Calculated properties

| Formula | Space group | Case | measured | Functional | Remark | Result |
|---|---|---|---|---|---|---|
| tetragonal CrRu₄Ti₃ | P4/mmm | (110) facet, 6.4 Å film | - | DFT-PBEsol | - | density of states within about 0.2 eV of the Fermi level 1.077 states/eV per atom; largest spin moment on one atom 1.958 μB |
| 2H-VSe2 | P63/mmc | - | - | rVV10 | - | density of states within about 0.2 eV of the Fermi level 0.399 states/eV per atom; spin polarisation near the Fermi level -57.61 %; largest spin moment on one atom 0.923 μB; magnetocrystalline anisotropy (positive for an easy axis) -0.138 meV/atom; magnetocrystalline anisotropy per volume (positive for an easy axis) -1.054 MJ/m³; orbital moment of the most magnetic element -0.001 μB |
| Ti2MoSb | P4/mmm | (110) surface, 7.2 Å film | - | HISS | - | density of states within about 0.2 eV of the Fermi level 0.478 states/eV per atom |
| PdAgSn2 | - | (11-20) film, about 10 Å thick, with Sb for the outermost Sn | - | optB88-vdW | - | density of states within about 0.2 eV of the Fermi level 0.387 states/eV per atom |
| tetragonal Ga₂Ni₅Si | I4/mmm | (100) facet, 9.1 Å film | - | DFT-HSE06 | - | density of states within about 0.2 eV of the Fermi level 0.419 states/eV per atom |
| tetragonal BaCoFeP₂ | I-4m2 | (100) facet, 3.7 Å film | - | DFT-PBEsol | - | density of states within about 0.2 eV of the Fermi level 0.931 states/eV per atom; spin polarisation near the Fermi level -5.54 %; largest spin moment on one atom 1.785 μB |
| V3Au2 | I4/mmm | - | - | r2SCAN+SOC | - | density of states within about 0.2 eV of the Fermi level 0.760 states/eV per atom |
| IrRh3 | I4/mmm | (100) surface, 5.7 Å film | - | DFT-r2SCAN | - | density of states within about 0.2 eV of the Fermi level 1.405 states/eV per atom |
| tetragonal Pt₄RuW₅ | P4/mmm | (101) facet, 10.8 Å film | - | DFT-r2SCAN | - | density of states within about 0.2 eV of the Fermi level 0.876 states/eV per atom |
| orthorhombic ordered LaP₀.₈As₀.₂ | Immm | (001) facet, 10.6 Å film | - | DFT-HSE06 | - | density of states within about 0.2 eV of the Fermi level 0.171 states/eV per atom |
| monoclinic Li₂N₅Ta₃ | C2/m | (100) facet, 9.7 Å film | - | DFT-PBEsol | - | density of states within about 0.2 eV of the Fermi level 0.166 states/eV per atom |
| tetragonal CoRu₃Si₅W | P4mm | (110) facet, 4.1 Å film | - | HISS | - | density of states within about 0.2 eV of the Fermi level 0.369 states/eV per atom |
| tetragonal CuMoTi | P4/nmm | (100) facet, 7.8 Å film | - | r2SCAN+D3(BJ) | - | density of states within about 0.2 eV of the Fermi level 0.905 states/eV per atom |
| Sc2InS | R-3m | (11-20) surface, 3.5 Å film | - | HISS | - | density of states within about 0.2 eV of the Fermi level 0.544 states/eV per atom |
| RuIr3 | P63/mmc | (0001) surface, 10.9 Å film | - | DFT (LDA) | - | density of states within about 0.2 eV of the Fermi level 1.205 states/eV per atom |
| tetragonal Ge₂NbTa₂ | P4/mbm | (100) facet, 3.4 Å film | - | vdW-DF2 | - | density of states within about 0.2 eV of the Fermi level 1.247 states/eV per atom |
| Al₂AuZr | - | (001) film, about 13 Å thick (on the ordered crystal's own axes) | - | DFT-r2SCAN | - | density of states within about 0.2 eV of the Fermi level 0.636 states/eV per atom |
| monoclinic NNi₂Ti₆ | C2/m | (100) facet, 10.1 Å film | - | DFT (LDA) | - | density of states within about 0.2 eV of the Fermi level 1.228 states/eV per atom |
| cubic AuGeLa₂ | Fm-3m | (110) facet, 5.3 Å film | - | HISS+SOC | doubtful | density of states within about 0.2 eV of the Fermi level 0.853 states/eV per atom |
| Al₃Au₂NiSc₂Zr | - | (010) film, about 12 Å thick ({10-10} on the underlying hexagonal axes), with Hg for the outermost Au | - | DFT-r2SCAN | - | density of states within about 0.2 eV of the Fermi level 0.560 states/eV per atom |
| tetragonal Hf₂N₄NbZr | I-4m2 | - | - | DFT-HSE06 | - | density of states within about 0.2 eV of the Fermi level 0.315 states/eV per atom |
| hexagonal FePt₃ | P6₃/mmc | - | FePt3 (phase not stated): ordered moment 3.3 μB (for Fe) | TASK | - | density of states within about 0.2 eV of the Fermi level 0.516 states/eV per atom; spin polarisation near the Fermi level -21.17 %; largest spin moment on one atom 3.668 μB |
| Au₄CaSc | - | (110) film, about 10 Å thick | - | DFT-r2SCAN | - | density of states within about 0.2 eV of the Fermi level 0.553 states/eV per atom |
| tetragonal FePdPt₄ | P4/mmm | (110) facet, 5.8 Å film | - | DFT-HSE06 | - | density of states within about 0.2 eV of the Fermi level 0.575 states/eV per atom; spin polarisation near the Fermi level -11.13 %; largest spin moment on one atom 3.716 μB |
| Mo₂Ti | - | (110) film, about 11 Å thick, with Ta for the outermost Ti | - | optB88-vdW | doubtful | density of states within about 0.2 eV of the Fermi level 0.778 states/eV per atom |
| Ti2Co2Cu | P4/mbm | (100) surface, 10.0 Å film | - | HISS | - | density of states within about 0.2 eV of the Fermi level 0.491 states/eV per atom |
| tetragonal Co₂SiZn | P4/mmm | - | - | DFT-HSE06 | - | density of states within about 0.2 eV of the Fermi level 0.389 states/eV per atom; mean Fermi velocity 3.400 10⁵ m/s |
| tetragonal Au₂CuTi | P4/mmm | (110) facet, 6.3 Å film | - | DFT-r2SCAN | - | density of states within about 0.2 eV of the Fermi level 0.507 states/eV per atom; spin polarisation near the Fermi level 24.92 %; largest spin moment on one atom 0.989 μB |
| tetragonal tantalum diarsenide | I4/mmm | - | - | LDA (VWN) | - | density of states within about 0.2 eV of the Fermi level 0.458 states/eV per atom; mean Fermi velocity 8.853 10⁵ m/s |
| orthorhombic Al₂As₂GaP | Immm | (001) facet, 11.3 Å film | - | DFT-HSE06 | - | density of states within about 0.2 eV of the Fermi level 0.145 states/eV per atom |
| hexagonal Au₅Cu | P-62m | (10-10) facet, 12.7 Å film | - | optB88-vdW | - | density of states within about 0.2 eV of the Fermi level 0.274 states/eV per atom |
| orthorhombic Ca₂Ni₂Zn | Immm | (100) facet, 8.2 Å film | - | HSE03 | - | density of states within about 0.2 eV of the Fermi level 0.462 states/eV per atom |